First-principles data

Task: estimate the HSE06 on r²SCAN geometries result for a Ga atom (bonded to 4 O; 2.39 Å from the defect) at interstitial H (charge -1; as a hydroxyl; nearest metals Ga at 2.4 Å, In at 2.6 Å, Zn at 2.9 Å, Ga at 3.1 Å and Ga at 3.3 Å) in a-In–Ga–Zn–O with cation ratio In:Ga:Zn = 1:1:2 (remark: such values missed their lab check; a learned potential made the glass; metals trap two of the electrons, and in HSE06 such forms are almost never as stable as charge +1; includes a lasting rearrangement of the glass; the sign means little, as η is near 1).
Answer: ⁷¹Ga C_Q 20.1 MHz

Task: estimate the ωB97M-V without VV10//ωB97X-D3(BJ) result for gaseous ZrH (name: zirconium monohydride) (remark: not checked against measurements; a ground state's spin is unsure).
Answer: isotropic static electronic polarizability 17.3 Å3

Q: What does PBEsol ΔSCF on r²SCAN+rVV10 geometries give for a Sb atom (bonded to 3 Cl, and to Cu of the surface) of intact adsorbed SbCl3 on bare Cu(111) (coverage 1.14 per nm²) (remark: its lab check passed, but had no case like this; its calibration, in a metal, may not carry over; at best metastable, as a reacted form is lower)?
A: The Sb 3d5/2 BE (vs. EF, one-point calibration to experiment) is 529.57 eV.

Q: What does DFT (PBEsol) give for rutile TiO2 with 2 Al_Ti and 1 V_O per 8-f.u. cell (min-energy config. found, (101) film, 50% of full strain to SnO2 lattice, SG P1, ideal rutile axes) (remark: the same calculation in PBEsol on the r2SCAN+rVV10 structure missed its lab check)?
A: The optical dielectric constant ε_opt (E ∥ a) is 5.27, the electronic dielectric constant ε∞ along b is 5.30 and the optical permittivity ε∞ along c is 6.38.

Q: What does HSE06 at r²SCAN's lattice give for N_i-N_i in 4H-carborundum (4H, q = -2, Cs symmetry) (remark: further local modes may be missing)?
A: The length of the shortest N–C bond at the defect center is 1.430 Å and the 2nd-shortest N-C bond distance at the defect site is 1.432 Å.

Task: estimate the DFT (PBEsol) result for antipolar orthorhombic (Pbca) Hf0.5Zr0.5O2 doped with 6.25 cat.% Al, charge-compensated by oxygen vacancies on 1.56% of the O sites (in-plane lattice fixed to the polar phase's (001) plane at +2% biaxial strain, most stable orientation of this phase, one Hf15Zr15Al2O63 special quasirandom structure) (remark: not checked against measurements).
Answer: total energy difference with respect to the Pca2_1 ferroelectric film -2.2 meV per formula unit

Q: What does rev-vdW-DF2 give for the band of the Ge-H stretch of GeH bonded to three Ge (one mode per cell) at the reacting site after the step GeH3* → GeH* + H2(g) (at two bonded surface atoms (Ge-GeH3 and Ge-H)) on otherwise H-passivated (110) surface of Ge (1.4 nm² surface cell) (remark: not checked against measurements; the product may have lower forms)?
A: The infrared band strength per cell for out-of-plane polarisation is 4.8 km/mol.

Task: estimate the PBEsol + Boltzmann transport with a constant mean free path result for Ta2V3Si (P63/mmc) (r2SCAN structure) (remark: not checked against measurements).
Answer: three-axis average of the transverse orbital MR at a field-mean free path product of 100 T nm 3.0 %, three-axis average of the transverse orbital MR at a field-mean free path product of 1000 T nm 57 %, three-axis-averaged longitudinal orbital magnetoresistance at Bλ = 100 T·nm 1.1 % and three-axis-averaged longitudinal orbital magnetoresistance at Bλ = 1000 T·nm 19 %